| Formula | Space group | Case | Method | Remark | Result |
|---|---|---|---|---|---|
| wurtzite ZnO | P63mc | Tc on Zn's site, charge +3, spin 1, about C3v symmetry, nucleus: Zn with 4 O at 1.90 to 2.24 Å, 3.11 Å from the atom with the most spin, mean of 3 alike | r2SCAN on HSE06 geometries | the isotropic part lacks core polarization | isotropic part of the zinc-67 hyperfine coupling 8.54 MHz; Zn-67 anisotropic HFCC A_dip (A∥ = A_iso + 2A_dip) 0.38 MHz |
| decomposition of adsorbed Al(acac)(CH3)2 to adsorbed Al(CH3)2 and an adsorbed acetylacetonate ligand on the Al/Ru-terminated (110) surface of RuAl | - | acac: acetylacetonate | RPBE//rev-vdW-DF2 | this method puts whole depositions too far uphill | ΔrE for separately adsorbed species 0.40 eV |
| monoclinic HfO2 | P21/c | Sn on Hf's site next to Y on Hf's site, charge 0, spin 1/2, about C1 symmetry, nucleus: O with 3 Hf at 2.05 to 2.13 Å, 2.74 Å from the atom with the most spin | HSE06 | the sign means little, as η is near 1 | CQ(¹⁷O) -0.64 MHz; EFG asymmetry (Vxx − Vyy)/Vzz 0.98 |
| homogeneous gas-phase protolytic reaction between Si(OCH3)4 and HCOOH producing Si(OCH3)3(OCHO) and CH3OH | - | - | ωB97M-V//ωB97X-D3(BJ) | - | enthalpy of reaction at 298 K 14.8 kJ/mol; Gibbs free energy of reaction at 100 °C and 1 bar 12.7 kJ/mol; Gibbs free energy of reaction at 200 °C and 1 bar 11.7 kJ/mol; Gibbs free energy of reaction at 300 °C and 1 bar 10.6 kJ/mol; Gibbs free energy of reaction at 400 °C and 1 bar 9.4 kJ/mol |
| LaAlO3 glass | - | one H2O molecule | transition-state theory on rev-vdW-DF2 on r2SCAN+rVV10 geometries | not checked against measurements; a learned potential made the glass; for the intact gas, which may also react with the glass; may be too low, as a cell with no path isn't counted; uncertain by an order of magnitude or more; a real film may be far more permeable; in some cells the gas reacts beyond the saddle, or one of the path's saddles is unconfirmed, so the barrier may be too low, or a lower path may be missing | log10 of the permeability in mol/(m s Pa) at 200 °C, dilute gas, median from one cell -34.4; log10 of the permeability in mol/(m s Pa) at 400 °C, dilute gas, median from one cell -29.1 |
| Nb_Hf in an amorphous-HfO2 stack between TiN(001) electrodes carrying 5.2×10¹⁴ additional O per cm² | - | d = 2.6 Å from the electrode's outermost plane, interface 1, 1 N + 7 O coordination, 8.6×10¹³ cm^-2 | LAK | one site in one model | defect-induced gain in Bader electrons of the electrode 0.34; Q_Bader(Nb) 2.87 e |
| F-terminated Si0.5Ge0.5(100)-(2×1) with one F per dimer atom | - | etch step F2(g) → F (on a further Ge and a further Si) + F (on the site's neighbour Si), with the surface's Ge-Si parted (the first reaction of F2 near the Ge-Si dimer bond of (*Ge)(*Si)(*SiF)GeF), at a site with one Ge that starts bonded to F at 1.75, Si at 2.40, Si at 2.47 and Ge at 2.44 Å, 1.22 nm² cell | transition-state theory on RPBE//r2SCAN+rVV10 | r2SCAN+rVV10 missed its lab check on barriers; another bond may react more easily; one random arrangement of the alloy; the saddle may be that of another motion | base-10 logarithm of the reaction rate in s⁻¹ per unoccupied site, starting from the gaseous reactant at 1 Torr and 25 °C 0.7; base-10 logarithm of the reaction rate in s⁻¹ per unoccupied site, starting from the gaseous reactant at 1 Torr and 250 °C 2.0; base-10 logarithm of the reaction rate in s⁻¹ per unoccupied site, starting from the gaseous reactant at 1 Torr and 600 °C 2.8 |
| (0001) surface of α-Al2O3, hydroxylated with 15.3 bridging OH per nm² | - | reaction O-H* + LaCp3 → O-La(C5H5)2* + CpH (first ligand exchange), lateral cell size 1.37 nm² | HSE06-D3(BJ)//r2SCAN+rVV10 | not checked against measurements; a ligand has slipped in that state | adsorption energy prior to reaction (negative values indicate binding) -1.75 eV |
| α-cristobalite SiO2(101) with 4.9 NH2 per nm² | - | etch step (*O)3SiF + HCl(g) → (*O)2SiClF + *OH (HCl breaking the Si-O back bond), 1.63 nm² cell | rev-vdW-DF2//r2SCAN+rVV10 | r2SCAN+rVV10 missed its lab check on barriers; a proton is already shared or passed in the adsorbed state; the surface is metastable, as it has a lower form | activation energy Ea with respect to the adsorbed reactant state 1.63 eV |
| Si | - | B(Si)-Se(Si), charge 0, spin 1/2, about Cs symmetry, nucleus: Si with 4 Si at 2.36 Å, 8.07 Å from the atom with the most spin, mean of 2 alike | HSE06 | probably depends on the cell's size | ∫(ρ↑ − ρ↓) dV over the atom's Voronoi cell 0.005 electrons; integrated s spin density inside the atomic PAW sphere 0.001 electrons; p contribution to the site's PAW-sphere spin magnetisation 0.001 electrons |
| Si3Ge (P-4m2) containing 1.5×10²¹ Tl atoms/cm³ in place of 4.17% of the Si atoms | - | ordered alloy, neutral dopants (periodic supercell), site neighbored by 2 Si and 2 Ge, pristine r2SCAN lattice, site symmetry mm2 | r2SCAN | not checked against measurements; another form is close in energy, and other methods may prefer it | mean NN distance dNN of Tl 2.558 Å; shortest nearest-neighbour bond length at the thallium atom 2.531 Å; largest distance from Tl to a nearest neighbor 2.584 Å; Tl off-center displacement 0.04 Å; mean nearest-neighbour distance at the substitution site in the pristine host 2.379 Å; average linear lattice strain if the cell were allowed to relax 0.644 % |
| Ga2O3 in the amorphous phase | - | Ga atom (bonded to 5 O; to 4 O without the defect; 2.38 Å from the defect) at interstitial H (charge -1; as a hydroxyl; nearest metals Ga at 2.4 Å, Ga at 2.6 Å, Ga at 2.6 Å, Ga at 2.7 Å and Ga at 2.8 Å) | r2SCAN | such values missed their lab check; a learned potential made the glass; metals trap two of the electrons; includes a lasting rearrangement of the glass | ⁷¹Ga NMR quadrupolar coupling parameter C_Q 19.1 MHz; electric-field-gradient (EFG) asymmetry η 0.47 |
| bilayer of a-ZrO2 on top of a-Al2O3 | - | O vacancy (charge +2; 1.9 Å into the amorphous ZrO2 from the interface; nearest its centre are O at 0.8 Å, Zr at 2.1 Å and Zr at 2.2 Å) in a stack | PBEsol on HSE06 geometries | atoms' shifts narrowly missed their lab check; one small model of the interface; includes a wider rearrangement of the stack; atoms move off their sites; the defect has rebonded away from its first site | defect-induced O 1s core-level binding-energy shift without final-state effects, for an individual atom 2.8 Å from the defect centre 0.41 eV; defect-induced O 1s BE shift without final-state effects (one atom 3.0 Å from the defect center, lower signed value of the 2 site types there) 0.27 eV; initial-state O 1s BE shift due to the defect for the atom with the higher of 2 distinct values 3.0 Å from its center 0.44 eV; defect-induced O 1s core-level binding-energy shift without final-state effects, for an individual atom 3.1 Å from the defect centre 0.45 eV; defect-induced O 1s core-level binding-energy shift without final-state effects, for an individual atom 3.2 Å from the defect centre 0.44 eV; defect-induced O 1s core-level binding-energy shift without final-state effects, for an individual atom 3.3 Å from the defect centre 0.33 eV |
| amorphous In-Ga-Zn oxide (In:Ga:Zn = 1:2:1) | - | Ga atom (bonded to 4 O; 3.96 Å from the defect) at an O vacancy (charge 0; the missing O was bonded to 1 In, 1 Ga and 1 Zn; nearest metals Ga at 1.7 Å, Zn at 1.7 Å, In at 2.9 Å, Ga at 3.1 Å and Ga at 3.2 Å) | r2SCAN | such values missed their lab check; a learned potential made the glass; includes a lasting rearrangement of the glass; the sign means little, as η is near 1 | ⁷¹Ga NMR quadrupolar coupling parameter C_Q -10.1 MHz; electric-field-gradient (EFG) asymmetry η 0.94 |
| anatase (TiO2) | - | vanadium-on-Ti substitution, charge -1, spin 1, about C2v symmetry, nucleus: V with 6 O at 1.93 to 2.07 Å, part of the defect and with the most spin | r2SCAN on HSE06 geometries | not checked against measurements | ⁵¹V nuclear quadrupole coupling constant (NQCC) 7.36 MHz |
| Ge | - | As(Ge)-S(Ge), at the measured lattice, charge +1, atom: Ge with 1 S at 2.37 Å and 3 Ge at 2.43 to 2.47 Å, 2.4 Å from the defect | r2SCAN ΔSCF | such values missed their lab check; one k-point can split like atoms by about 0.3 eV; less sure, as charge may have moved towards the hole | binding-energy shift of the Ge 2p photoemission peak from its position in the defect-free material 0.75 eV; final-state contribution to the Ge 2p core-level shift relative to the perfect crystal 0.04 eV |
| unmodified molybdenum (110) | - | ordered monolayer of the alcohol C10H5F17O (R-OH → RO* + ½ H2, R = 1H,1H,2H,2H-perfluorodecyl), grafting density 2.38 molecules/nm², 1 per simulation cell | rev-vdW-DF2 | this kind of calculation missed its lab check | height of the monolayer's topmost atom above that of the uncoated surface, excluding hydrogen atoms 10.4 Å |
| amorphous In-Ga-Zn-O (In:Ga:Zn = 1:3:6) | - | Zn atom (bonded to 3 O; to 4 O without the defect; 3.00 Å from the defect) at interstitial H (charge -1; as a hydroxyl; nearest metals Zn at 2.5 Å, Ga at 2.5 Å, Zn at 2.5 Å, Ga at 2.7 Å and Zn at 3.0 Å) | LAK on r2SCAN geometries | such values missed their lab check; a learned potential made the glass; metals trap two of the electrons, and in HSE06 such forms are almost never as stable as charge +1; includes a lasting rearrangement of the glass | ⁶⁷Zn quadrupolar coupling constant C_Q 30.5 MHz |
| V_O near the SiO2/4H-SiC(11-20) interface | - | 3.2 Å into the amorphous SiO2 from interface 1, total charge 0, reaction: Si-Si + H2 → Si-H + H-Si | r2SCAN | one path at one site in one model; may include a change elsewhere in the stack; only H's modes are counted; not checked against measurements | ZPE correction to Ea,fwd with ordinary hydrogen (protium) 0.039 eV; forward-barrier shift from zero-point motion with deuterium 0.027 eV; zero-point contribution to the barrier of the back reaction with hydrogen -0.095 eV; zero-point energy correction to the reverse barrier for deuterium -0.067 eV; zero-point energy correction to the reaction energy, with hydrogen 0.133 eV; ΔE_ZPE (reaction, D) 0.094 eV |
| ZrO2 (zirconium oxide) | P42/nmc | cleavage along the (100) plane, tetragonal phase, cleaved across a 1.80 Å interplanar gap, both faces terminated by mixed Zr and O layers | r2SCAN | - | rigid decohesion energy at an opening of 0.15 Å 0.170 J m⁻²; rigid decohesion energy at an opening of 0.3 Å 0.559 J m⁻²; rigid decohesion energy at an opening of 0.45 Å 1.039 J m⁻²; rigid decohesion energy at an opening of 0.49 Å 1.172 J m⁻²; rigid decohesion energy at an opening of 0.6 Å 1.535 J m⁻²; rigid decohesion energy at an opening of 0.8 Å 2.150 J m⁻² |
| amorphous Ta2O5 with 4.7 OH groups/nm² | - | C atom (in C9H17N2Zr; bonded to 3 H and N; one of 4 alike) of the adsorbed product of the step O-H* + ZrCp(NMe2)3 → O-Zr(C5H5)(NMe2)2* + HNMe2, coverage 0.79 × 10¹⁴ cm⁻² | r2SCAN on r2SCAN+rVV10 geometries | one small patch, and a learned potential made the glass; the surface is metastable, as it has a lower form; the product may have lower forms | ground-state QTAIM charge of C 0.36 e; Bader charge on core-ionised C, counting the hole's positive charge -0.74 e; Bader electron gain ΔN of the adsorbate in response to core ionization (overestimates the transferred charge) 0.09; initial-state C 1s CLS range over like atoms (max − min) 0.36 eV |
| TiSi2 (titanium silicide) | Cmcm | vacancy-assisted Ge migration, Si-site substitution plus Si vacancy, a < c < b cell convention | PBEsol on r2SCAN geometries | not checked against measurements; activation energies built on it missed their lab check | barrier to migration parallel to the (010) plane 0.88 eV; upper bound on the migration barrier for three-dimensional diffusion 2.00 eV; peak energy of the highest impurity–vacancy exchange step, measured from the most strongly bound impurity–vacancy pair 0.68 eV |
| Zr-doped wurtzite ZnO with Zr on 4.17% of cation sites and charge-compensating vacancies on 4.17% of cation sites | - | zero stress, one Zn44Zr2O48 special quasirandom structure (SQS) | HSE06 | the same calculation in r2SCAN+rVV10 missed its lab check | ε∞ (E ⊥ c) 3.68; ion-clamped dielectric constant parallel to c 3.74 |
| the gas-phase protolysis W(NH2)3Br2 + NH3 → W(NH2)4Br + HBr | - | - | transition-state theory with Eckart tunneling on r2SCAN-D4//ωB97X-D3(BJ) | the same calculation in ωB97M-V missed its lab check on rates; strong spin-orbit coupling is left out | log10 k_HPL at 100 °C (k in cm³/molecule/s) -18.5; log10 k_HPL at 200 °C (k in cm³/molecule/s) -16.8; log10 k_HPL at 300 °C (k in cm³/molecule/s) -16.0; log10 k_HPL at 400 °C (k in cm³/molecule/s) -15.4 |
| bixbyite In2O3 | Ia-3 | Hf on In's site next to interstitial O, in its lowest form at each charge | r2SCAN | not checked against measurements | lowest principal value of the elastic dipole tensor for q = -1, EF = E_VBM (positive = expansive) 2.8 eV; P2 (principal elastic dipole components ordered P1 ≤ P2 ≤ P3, positive = expansive), q = -1, EF = E_VBM 7.7 eV; elastic dipole tensor, max. principal value (q = -1, EF at VBM, > 0 for expansion) 8.3 eV |
| amorphous In-Ga-Zn-O (In:Ga:Zn = 3:2:1) | - | O atom (bonded to 1 In and 3 Zn; 3.23 Å from the defect) at an O vacancy with one H 6.8 Å away (charge +1; as H on metal; the missing O was bonded to 2 In, 1 Ga and 1 Zn; the metals nearest to the vacant site are Zn at 1.9 Å, In at 1.9 Å, Ga at 2.3 Å, In at 2.5 Å and In at 3.4 Å) | LAK on r2SCAN geometries | such values missed their lab check; a learned potential made the glass; includes a lasting rearrangement of the glass | ¹⁷O NMR quadrupolar coupling parameter C_Q -2.70 MHz |
| wurtzite GaN | P63mc | As on N's site next to P on N's site, charge 0, C1 symmetry, atom: the defect's P, with 4 Ga as neighbours | r2SCAN | - | largest eigenvalue of the on-site force-constant matrix (all other atoms held fixed) 23.5 eV/Å²; second-largest eigenvalue of the single-atom Hessian (all other atoms frozen) 22.2 eV/Å²; self-force constant along the softest principal axis with the rest of the lattice frozen 20.8 eV/Å² |
| Ca interstitial in hydrogenated amorphous silicon (a-Si:H, 10 at.% H) | - | charge state q = +2, electron chemical potential at midgap, average over the cells' most stable sites | DD-PBE0 on r2SCAN geometries | not checked against measurements; a learned potential made the glass; the glass settled further in some cells | solution energy relative to an isolated Ca atom -2.96 eV |
| Mo3Si | Pm-3n | Na on Si's site | optB86b-vdW on r2SCAN geometries | not checked against measurements | defect formation energy of dissolved Na, chemical potentials fixed by bulk Na and bulk Si 4.59 eV |
| HF2⁻-induced Si–H bond rupture in Si(SiH3)3-H (a molecular model of silicon) in aqueous media | - | plus 4 explicit H2O, etchant conc. 1 M, proceeding directly with no adduct on a path other than the lowest found | r2SCAN-D4/SMD//B3LYP-D4 | this method missed its lab check | ΔG‡(25 °C, largest rise from reactants or any earlier minimum) 86.3 kJ/mol |
| H3PO4-assisted hydrolysis of the Si–O bond in Si(CH3)2F-OSiH3 (a low-k organosilicate cluster model) in aqueous solution | - | plus 3 explicit H2O, etchant conc. 1 M, proceeding associatively | ωB97M-V/SMD//B3LYP-D4 | this method missed its lab check | ΔG‡(25 °C, largest rise from reactants or any earlier minimum) 90.7 kJ/mol; log10 of the per-bond transition state theory rate in s⁻¹ at 25 °C in 1 M etchant -3.1; dilute-limit log k at 25 °C (k = second-order Eyring rate constant per bond in M⁻¹ s⁻¹) -3.1 |
| isolated W adatom on Cu(111) with 25% Mg in the top layer | - | - | RPBE | the same calculation in r2SCAN+rVV10 missed its lab check on metal adatoms; functionals disagree on its spin; the added element's arrangement is assumed | adatom adsorption energy E_ads (gas-phase atom as zero, negative if bound) -3.186 eV |